DFT results

We ran evGW0@r²SCAN on Sn4Se3SC4N4F4 in Pm and found that its theoretical smallest direct gap is 4.606 eV.

We ran r²SCANh on NaTaF6 in P42/mcm (+2.25% shear strain between [001] and [110]) and found that its theoretical smallest direct gap is 7.973 eV.

We ran PBEsol on InGa5AsP5 in P3m1 and found that its theoretical smallest direct gap is 0.404 eV.

When Pb2AlNbO6 in Fm-3m is calculated with DSH, the theoretical smallest direct gap is 4.843 eV.

When PF3 in Ama2 is calculated with M06-HF, the theoretical smallest direct gap is 13.59 eV.

When unstrained GeSe2 (P21/c) is measured, the band gap is 2.5 eV (crystalline). We ran SCAN+rVV10 on GeSe2 in Fdd2 (+5.4% shear strain between [100] and [010]) and found that its theoretical smallest direct gap is 1.804 eV.

When SiH4 in I-43m (at 1 GPa) is calculated with HSE06+D3, the theoretical smallest direct gap is 7.962 eV and the hole mass (harmonic mean over directions) is 1.069 m_e.

When C10HgMn2O10 in P-1 (at 4.5 GPa) is calculated with HSE06, the theoretical smallest direct gap is 3.947 eV.

When Zn2Sn2As3P in C2 is calculated with PBEsol (remark: doubtful: the gap is so narrow that the bands may be crossed or inverted), the theoretical smallest direct gap is 0.114 eV.

When Ca2SnSiP4 in I-4 is calculated with HSE06, the theoretical smallest direct gap is 2.573 eV and the hole mass (harmonic mean over directions) is 0.440 m_e.

When C34H30N4S2 in P-1 (at 2 GPa) is calculated with HSE06+D3(BJ) (remark: doubtful: the step to a band edge, which was taken from another method's bands, may not hold here), the theoretical smallest direct gap is 1.026 eV.

When Rb3NbO8 in I-42m is calculated with HSE06, the theoretical smallest direct gap is 4.795 eV, the shear modulus (Hill average) is 13.22 GPa, the Young's modulus (Hill average) is 34.42 GPa, the elastic constant C11 is 68.49 GPa, the elastic constant C12 is 20.30 GPa and the elastic constant C13 is 15.39 GPa.